At the r²SCAN level, Pd3In [Pm-3m] shows a unit-cell parameter a of 3.999 Å, a calculated density of 11.27 g/cm3, an average nearest-neighbor distance ⟨d_NN⟩ of 2.828 Å, a shortest center-to-vertex distance in the In coordination polyhedron of 2.828 Å and a largest In–ligand distance in the first coordination shell of 2.828 Å.
At the r²SCAN level, Hf4CoAg [P4/mmm] shows a unit-cell parameter a of 3.180 Å, a unit-cell parameter c of 11.36 Å, a calculated density of 12.74 g/cm3, an average nearest-neighbor distance ⟨d_NN⟩ of 2.884 Å and a mean interatomic distance between silver and its 12 nearest neighbouring atoms of 3.062 Å.
According to r²SCAN, Cs2RbAsF6 [Fm-3m] has a unit-cell parameter a of 9.431 Å, a calculated density of 4.278 g/cm3 and an average nearest-neighbor distance ⟨d_NN⟩ of 2.375 Å.
At the r²SCAN level, YScV2O8 [I-4] (+1.5% biaxial strain in the (001) plane) shows a unit-cell parameter a of 5.016 Å, a unit-cell parameter c of 10.76 Å, a calculated density of 4.461 g/cm3, an average nearest-neighbor distance ⟨d_NN⟩ of 1.826 Å, a shortest center-to-vertex distance in the Sc coordination polyhedron of 2.272 Å and a largest Sc–ligand distance in the first coordination shell of 2.276 Å.
According to HSE06, ordered AlP0.5Sb0.5 [R3m] has a unit-cell parameter a of 4.110 Å, a unit-cell parameter c of 40.48 Å, a calculated density of 3.477 g/cm3, an average nearest-neighbor distance ⟨d_NN⟩ of 2.466 Å, a shortest center-to-vertex distance in the Al coordination polyhedron of 2.372 Å and a largest Al–ligand distance in the first coordination shell of 2.657 Å.
At the r²SCAN level, Ta4AlW5 [P4/mmm] (+1% biaxial strain parallel to (001)) shows a unit-cell parameter a of 3.310 Å, a unit-cell parameter c of 15.26 Å, a calculated density of 16.59 g/cm3, an average nearest-neighbor distance ⟨d_NN⟩ of 2.780 Å, a shortest center-to-vertex distance in the W coordination polyhedron of 2.693 Å and a largest W–ligand distance in the first coordination shell of 3.310 Å.
According to r²SCAN, Ag2HgBr2I2 [P1] (+1.5% biaxial strain in the (010) plane) has a unit-cell parameter a of 6.147 Å, a b-axis lattice constant of 6.230 Å, a unit-cell parameter c of 7.768 Å, a calculated density of 5.554 g/cm3, an average nearest-neighbor distance ⟨d_NN⟩ of 2.727 Å and a shortest center-to-vertex distance in the Ag coordination polyhedron of 2.698 Å.
According to r²SCAN, Ge2Sn4Se5Te [P3m1] (-0.5% biaxial strain in the (11-20) plane) has a unit-cell parameter a of 4.153 Å, a unit-cell parameter c of 21.72 Å, a calculated density of 5.827 g/cm3, an average nearest-neighbor distance ⟨d_NN⟩ of 2.806 Å, a shortest center-to-vertex distance in the Ge coordination polyhedron of 2.707 Å and a largest Ge–ligand distance in the first coordination shell of 3.121 Å.
At the GGA-PBEsol level, In3NAs2 [P3m1] (ε_[0001] = -1.5%, uniaxial) shows a unit-cell parameter a of 4.045 Å, a unit-cell parameter c of 9.928 Å, a calculated density of 5.999 g/cm3, an average nearest-neighbor distance ⟨d_NN⟩ of 2.392 Å, a shortest center-to-vertex distance in the As coordination polyhedron of 2.553 Å and a largest As–ligand distance in the first coordination shell of 2.620 Å.
According to r²SCAN+D3(BJ), Zr2PbGeS6Se2 [Cm] (+1% biaxial strain in the (100) plane) has a unit-cell parameter a of 14.09 Å, a b-axis lattice constant of 3.720 Å, a unit-cell parameter c of 10.93 Å, a calculated density of 4.711 g/cm3, an average nearest-neighbor distance ⟨d_NN⟩ of 2.391 Å and a shortest center-to-vertex distance in the Zr coordination polyhedron of 2.623 Å.
At the GGA-PBEsol level, SnSiGe2 [R3m] (-1.5% biaxial strain in the (0001) plane) shows a unit-cell parameter a of 4.053 Å, a unit-cell parameter c of 20.39 Å, a calculated density of 5.015 g/cm3, an average nearest-neighbor distance ⟨d_NN⟩ of 2.444 Å, a shortest center-to-vertex distance in the Sn coordination polyhedron of 2.557 Å and a largest Sn–ligand distance in the first coordination shell of 2.642 Å.
According to r²SCAN, LaNiGa3 [I-4m2] has a unit-cell parameter a of 4.229 Å, a unit-cell parameter c of 10.40 Å, a calculated density of 7.263 g/cm3 and an average nearest-neighbor distance ⟨d_NN⟩ of 2.644 Å.